Computed values

initially bare β-Si3N4(10-10), after replacing 2 N by 3 O at 3.0 places per nm², 1.32 nm² cell by r2SCAN+rVV10 (remark: a rebuilt layer, which a real surface needn't reach; this coverage is unstable against its neighbours, or a lower structure was missed) → ⟨q_Bader⟩, added O, CN_Si = 2 -1.66 e, mean O-Si bond length for added oxygen bonded to 2 Si 1.668 Å
gas-phase dissociative electron attachment e⁻ + Et2S → CH3CH2S + C2H5⁻, parent molecule: diethyl sulfide by ωB97M-V//ωB97X-D3(BJ) (remark: not checked against measurements) → 0 K thermochemical threshold energy 3.29 eV
rutile-phase TiO2 containing 1 Y and 1 Ta in place of Ti atoms per 16 formula units, most stable of the configurations tested, unstressed, monoclinic Cm by r2SCAN+rVV10 (remark: not checked against measurements; the rutile cell can't hold a distortion that may lower it) → effective coordination number of Y 6, greatest distance of any Y atom from its ideal site 0.16 Å, ⟨Ta–X⟩ bond length 1.979 Å, shortest Ta bond length 1.940 Å, effective coordination number of Ta 6, greatest distance of any Ta atom from its ideal site 0.03 Å
ZrRhP [Pnma], r2SCAN structure, axes b < a < c by HSE (remark: its Fermi surface is small, so slight doping could change this greatly; this method found a gap on its coarse mesh, which may be false) → a-axis ρ₀λ figure of merit in the constant-mean-free-path approximation 278 ×10⁻¹⁶ Ω m², b-axis ρ₀λ figure of merit in the constant-mean-free-path approximation 232 ×10⁻¹⁶ Ω m², resistivity–mean free path product for transport along c, constant-λ approximation 248 ×10⁻¹⁶ Ω m², ρλ product (constant mean free path, from the direction-averaged conductivity) 251 ×10⁻¹⁶ Ω m²
non-crystalline In–Ga–Zn oxide with [In]:[Ga]:[Zn] = 1:1:2, O atom (neighbours Ga at 1.85 Å (which has 4 O), Zn at 1.90 Å (4 O), Zn at 1.93 Å (3 O); 2.53 Å from the defect) with the most spin in its sphere at an O vacancy holding two H (charge +1; as two H on metals; the missing O was bonded to 1 In and 3 Zn; nearest metals Zn at 1.8 Å, Zn at 2.1 Å, In at 2.1 Å, Zn at 2.6 Å and Zn at 3.5 Å) by LAK on r2SCAN geometries (remark: a learned potential made the glass; this form is never the stable one in HSE06) → s-orbital spin population in the atom's PAW sphere 0.004 electrons, l = 1 projected spin population in the atom's PAW augmentation sphere 0.109 electrons
amorphous InGaZnO4, O atom (bonded to 1 Ga and 2 Zn; 3.32 Å from the defect) at an O vacancy holding one H (charge +1; as H on metal; the missing O was bonded to 1 In, 2 Ga and 1 Zn; nearest metals Ga at 1.8 Å, Zn at 2.1 Å, In at 2.3 Å, Ga at 2.3 Å and Ga at 3.4 Å) by r²SCAN (remark: such values missed their lab check; a learned potential made the glass) → ¹⁷O quadrupole coupling constant (C_Q) -4.36 MHz, EFG asymmetry parameter η 0.28
hydroxylated m-HfO2(-111) (2.3 terminal OH/nm², 2.3 bridging OH/nm²), reaction aniline → NHPh* + H* (by N-H scission), surface cell area 1.31 nm² by rev-vdW-DF2//r2SCAN+rVV10 (remark: r2SCAN+rVV10 missed its lab check on barriers; the reference surface relaxed to a lower form; the surface rearranged as it relaxed) → ΔE‡ relative to the separated reactants -0.59 eV
In-Zn-O in the amorphous phase (In:Zn at. ratio 1:3), O atom (of a hydroxyl; neighbours Zn at 1.96 Å (which has 4 O), In at 2.08 Å (5 O); H at 0.976 Å; 0.98 Å from the defect) at interstitial H (charge -1; as a hydroxyl; nearest metals Zn at 2.4 Å, Zn at 2.4 Å, In at 2.5 Å, In at 2.6 Å and Zn at 3.4 Å) by HSE06 on r2SCAN geometries (remark: such values missed their lab check; a learned potential made the glass; it may ionize in a larger cell; metals trap two of the electrons, and in HSE06 such forms are almost never as stable as charge +1; the sign means little, as η is near 1) → ¹⁷O quadrupole coupling constant (C_Q) 6.96 MHz, EFG asymmetry parameter η 0.74
gaseous NbF3⁻, doublet, anion of: niobium trifluoride by ωB97X-D3(BJ) (remark: a ground state's spin is unsure) → shortest distance from the central niobium atom to a ligand fluorine atom 1.905 Å, maximum centre-to-ligand Nb–F distance 1.925 Å, minimum bond angle θ(F–Nb–F) 103 degrees, maximum bond angle θ(F-Nb-F) 133 degrees
N(Si)2 dangling-bond defect near the Si(001)/Si2N2O interface, depth in a-Si2N2O = 3.2 Å, relative to interface 2 by HSE (remark: one site in one model; one charge is only metastable; this method missed its lab check) → +1/0 trap level above the silicon valence band edge -1.02 eV, 0/-1 trap level above the silicon valence band edge -0.11 eV
gas-phase dissociation TiCl4(NCMe)⁺ → TiCl4⁺ + MeCN, NCMe: acetonitrile by ωB97M-V//ωB97X-D3(BJ) (remark: not checked against measurements) → D(0 K) 2.18 eV
overlayer of O atoms on ε-TaN(10-11) (N termination), supercell area of 1.12 nm² by r2SCAN+rVV10//rev-vdW-DF2 (remark: not checked against measurements; the surface itself rearranges; at best metastable in rev-vdW-DF2; may be far too high, as forms that rebuild the surface were set aside) → average formation energy per adsorbate with respect to O2 gas, 21.4 adsorbates/nm² -2.47 eV